Calculated properties

Calculations on Gd3S4 (I-43d) with DFT (r2SCAN) yield a ΔE_f of -2.3 eV atom⁻¹.

With DFT (PBE), we obtain for Ni₂Sb₂TiZn (P4̄m2, #115) a mean atomic volume of 18 A^3/atom.

With a study of an altermagnet's splitting in HSE06 (with r2SCAN's k-mesh correction), we obtain for Li₂Mn₂OTe₂ (I4/mmm, #139) a HSE06 mean altermagnetic band splitting of 0.417 eV.

With hybrid DFT (HSE06), we obtain for CuGaSe₂ (C222, #21) a ΔE_f of -0.6 eV atom⁻¹. Experimentally, CuGaSe2 (I-42d) has a formation enthalpy of -316.6 kJ/mol.

With DFT (PBE), we obtain for hexagonal InSc₃ (P6₃/mmc, #194) a ρ of 4.45 g cm⁻³, a formation energy with respect to competing phases of -15 meV atom⁻¹, a cohesion energy of 3.97 eV atom⁻¹ and an electronic density of states at the Fermi level N(E_F) of 1.18 per eV per atom. In the lab, it shows a density of 4.38 g/cm³ (hexagonal).

Calculations on CeN₂Th (I4₁/amd, #141) (no spin) with DFT (r2SCAN) yield a ΔE_f of -1.7 eV atom⁻¹.

Calculations on LiThF5 (P212121) with DFT (r2SCAN) yield a ρ of 6.45 g cm⁻³, a formation energy with respect to competing phases of 59 meV atom⁻¹ and a cohesion energy of 5.74 eV atom⁻¹.

With DFT (r2SCAN), we obtain for UTaN3 (Pnma) a mean atomic volume of 12 A^3/atom.